Computed values

La0.5Lu1.5O3 in Ia-3, random alloy / r2SCAN meta-GGA / mean La–O NN distance: 2.40 Å / mean Lu–O NN distance: 2.25 Å